Calculated properties

| compound | symmetry | method | remark | formation energy [eV/atom] |
|---|---|---|---|---|
| Sn2Ti2Sc2O | No. 139 | HSE | doubtful: it includes the strain energy of another functional's geometry | -1.19 |